Computed values

compound; symmetry; system; functional; remark; surface formation energy [J m⁻²]
Ca2Nb2O7 (calcium pyroniobate); #12; (110) surface plane, t_film = 16.4 Å; MACE-MPA-0 (machine-learned potential); -; 0.66
BaCu2Rh; #166; (11-20) surface plane, t_film = 6.4 Å; r2SCAN+SOC; doubtful: it includes the strain energy of another functional's geometry; 1.15
Sb2Sr2Te; #139; (100) surface plane, t_film = 6.4 Å; GGA-PBEsol; -; 0.86
MoW5; #123; (101) surface plane, t_film = 12.0 Å; MACE-MPA-0 (machine-learned potential); -; 3.74
In3Sc2Sr; #123; (101) surface plane, t_film = 13.8 Å; LDA; doubtful: it includes the strain energy of another functional's geometry; 1.17
NiRu6Ta5; #71; (001) surface plane, t_film = 6.4 Å; HSE; doubtful: it includes the strain energy of another functional's geometry; 2.99
GaPt8; #139; (110) surface plane, t_film = 11.7 Å; r2SCAN+SOC; doubtful: it includes the strain energy of another functional's geometry; 1.99
GeSb2Zr6; #189; (10-10) surface plane, t_film = 6.5 Å; r2SCAN+SOC; doubtful: it includes the strain energy of another functional's geometry; 1.57
I4In2Sr; #12; (100) surface plane, t_film = 12.2 Å; r²SCAN; -; 0.05
C4MoNb2Ti; #119; (100) surface plane, t_film = 8.8 Å; PET-MAD-S 1.6 (machine-learned potential); -; 1.37
Co2Ge2Lu; #139; (100) surface plane, t_film = 7.7 Å; vdW-DF-cx; doubtful: it includes the strain energy of another functional's geometry; 2.17
BaCrF8Sr2; #2; (110) surface plane, t_film = 3.5 Å; HSE; -; 0.31
IrY5Zn4; #123; (110) surface plane, t_film = 9.9 Å; r2SCAN+SOC; doubtful: it includes the strain energy of another functional's geometry; 1.18
Ca3PdZn8; C2/m; (100) surface, 13.1 Å film; GGA-PBEsol; -; 0.92
FeLa; #166; (11-20) surface plane, t_film = 3.9 Å; MACE-MPA-0 (machine-learned potential); -; 1.02
FeTa2O6 (iron(II) tantalate); #12; (010) surface plane, t_film = 5.6 Å; MACE-MPA-0 (machine-learned potential); -; 0.87
Hf2InMo; #123; (110) surface plane, t_film = 9.7 Å; PET-OMAD-S (machine-learned potential); -; 1.83
Mn2SiTa; #225; (110) surface plane, t_film = 4.1 Å; SevenNet-0 (machine-learned potential); -; 2.31
Mg4La2AuAg; Amm2; (110) surface, 8.0 Å film; GGA-PBEsol; -; 1.17
C4MoTi3; #139; (100) surface plane, t_film = 10.7 Å; BEEF-vdW; doubtful: it includes the strain energy of another functional's geometry; 1.50
Sr3Au4Al2; C2/m; (010) surface, 6.9 Å film; HISS; doubtful: it includes the strain energy of another functional's geometry; 0.86
Al3Cr2; #213; (110) surface plane, t_film = 9.1 Å; r2SCAN+rVV10; -; 2.57
Ba2In6Sn; #164; (10-10) surface plane, t_film = 11.7 Å; r2SCAN+SOC; doubtful: it includes the strain energy of another functional's geometry; 0.45
UB12 (uranium dodecaboride); #225; (001) surface plane, t_film = 7.4 Å; GGA-PBEsol; -; 4.21
IrScSn; #189; (10-10) surface plane, t_film = 19.5 Å; r2SCAN+D3(BJ); -; 1.93
As2CoLaNi; #119; (100) surface plane, t_film = 6.1 Å; SevenNet-0 (machine-learned potential); -; 1.00
Ru3V; #194; (10-10) surface plane, t_film = 9.3 Å; HSE; doubtful: it includes the strain energy of another functional's geometry; 2.47
AgCaGaMg; #216; (110) surface plane, t_film = 12.2 Å; PET-OMAD-S (machine-learned potential); -; 0.66
AsC2InV4; #187; (11-20) surface plane, t_film = 6.0 Å; r²SCAN; -; 2.32
Ag3Au2; #166; (10-11) surface plane, t_film = 9.9 Å; EAM (force field); -; 1.09
Pt2Pd8Bi; C2/m; (100) surface, 13.8 Å film; HSEsol; doubtful: it includes the strain energy of another functional's geometry; 2.13
Ga3Ge2NiSc3; #189; (10-10) surface plane, t_film = 11.4 Å; HSEsol; doubtful: it includes the strain energy of another functional's geometry; 1.14